Calculated properties

r2SCAN+rVV10 run on zincblende Al₀.₇₅Sc₀.₂₅N with 8.33% Lu cation substitution, unstressed, disorder represented by a single Al₃₂Sc₁₂Lu₄N₄₈ quasirandom cell finished: volume per cation site = 23.54 Å³
LDA on rescaled PBEsol geometries run on Cu(243) surface (Fm3̄m, no. 225), unreconstructed (111) vicinal (remark: not checked against measurements) finished: surface energy = 2.03 J/m2 [lab value: Cu (Fm-3m): mean surface energy = 1.75 J/m² (in ultra high vacuum or helium)]
RPBE//rev-vdW-DF2 run on NH₃/Mo(321) adsorption system (remark: the same calculation in rev-vdW-DF2 missed its lab check) finished: adsorption energy (negative if bound) = -0.76 eV
HSE06-D3(BJ)//r2SCAN+rVV10 run on amorphous HfO₂ with 6.7 OH/nm², reaction [C4H9S]* + HfCp(NMe2)3 → NMe2* + [C4H9S]Hf(C5H5)(NMe2)2 (HfCp(NMe2)3 = (cyclopentadienyl)tris(dimethylamido)hafnium) at a full inhibitor layer of butanethiol (bound by BuSH + OH* → C4H9S* + H2O; 3.3 per nm²), less one molecule per cell,, 1.19 nm² supercell (remark: not checked against measurements; in the adsorbed product the ligand only bridges to the surface; one patch of a glass that a learned potential made) finished: reaction energy (from the separated reactants to the adsorbed products) = -0.33 eV
transition-state theory on optB88-vdW//r2SCAN+rVV10 run on bare Ru(0001) slab, bis(ethylcyclopentadienyl)ruthenium adsorbed on a full inhibitor layer of methanethiol (bound by MeSH → CH3S* + ½ H2; 6.3 per nm²), 1.57 nm² periodic slab, gas held at 10 Pa (remark: not checked against measurements; with estimated vibrations) finished: log10 of the equilibrium fractional coverage by the intact molecule, ignoring reactions (250 °C) = -8.6
r2SCAN+rVV10 run on BCl₃/Ge(100)-(2×1)-H (one H bonded to each dimer atom), adsorbed as the whole molecule, 0.78 per square nanometre (remark: not checked against measurements) finished: adsorption energy (negative if bound) = -0.29 eV
scalar-relativistic Hartree-Fock run on free pair of neutral fluorine and aluminum atoms, lowest state found, referenced to the free atoms (remark: not checked against measurements) finished: interaction energy (0.1 Å apart) = 8858.1 eV, interaction energy (0.125 Å apart) = 6222.6 eV, interaction energy (0.15 Å apart) = 4603.9 eV, interaction energy (0.2 Å apart) = 2782.0 eV, interaction energy (0.25 Å apart) = 1795.5 eV, interaction energy (0.3 Å apart) = 1195.7 eV
r2SCAN+rVV10//rev-vdW-DF2 run on reaction of Si₃H₈* with F* to form SiH₃SiH₂SiH₂* and HF* on Si-terminated C49-TiSi₂(021) (cell with a < c < b) (remark: the same calculation in rev-vdW-DF2 missed its lab check; an adsorbate has partly split; the surface itself rearranges; a lower path, on which other bonds change too, may exist; a much lower path may exist) finished: activation barrier from the separately adsorbed reactants = 2.51 eV
rev-vdW-DF2 run on Mg_Al in Al₃Ta(110) (Al-terminated, top-plane site) (remark: this method missed its lab check on pure metals) finished: substitution energy (Mg taken from solid Mg, Al returned to solid Al) = 0.26 eV, segregation energy (from the like site 5.3 Å deep, negative if this site is favored) = -0.69 eV
ωB97X-D3(BJ) run on gaseous NiCl2⁻, doublet, anion of: nickel dichloride finished: zero-point energy = 0.055 eV
DFT-r2SCAN run on amorphous InGaZnO₄ with a low mass density of 5.24 g cm⁻³, O atom (bonded to 1 In and 2 Ga; 3.07 Å from the defect) at an O vacancy (charge 0; the missing O was bonded to 1 In, 1 Ga and 1 Zn; nearest metals Ga at 1.4 Å, Zn at 1.8 Å, In at 2.2 Å, Zn at 3.0 Å and In at 3.5 Å) (remark: not checked against measurements; a learned potential made the glass; with the core hole its sign may differ) finished: initial-state O 1s binding-energy shift (relative to its element's mean in the defect-free film) = 0.10 eV, initial-state O 1s binding-energy shift (relative to the same atom without the defect) = 0.03 eV
RPBE//rev-vdW-DF2 run on CH₂CHCH₂ adlayer on the Ni/Si-terminated NiSi(010) surface (b < a < c), surface cell area 1.16 nm² (remark: not checked against measurements; lies above a mixture of thinner and denser layers in rev-vdW-DF2) finished: mean formation energy per adsorbate (6.1 per nm², against CH4(g) and H2(g)) = 3.95 eV